{"compound": "NiCu2Ag2", "space_group": "Cm, no. 8", "method": "HSE06", "bulk modulus B [GPa]": 119}
{"compound": "Ga6PAs4Sb", "space_group": "Pmm2", "method": "GFN1-xTB (tight binding)", "bulk modulus B [GPa]": 58}
{"compound": "Hg2ZnSSe2", "space_group": "P3m1, no. 156", "method": "PET-MAD-S 1.6 (machine-learned potential)", "bulk modulus B [GPa]": 53}
{"compound": "Sc2ZrO", "space_group": "P63/mmc, no. 194", "method": "PBEsol", "bulk modulus B [GPa]": 107}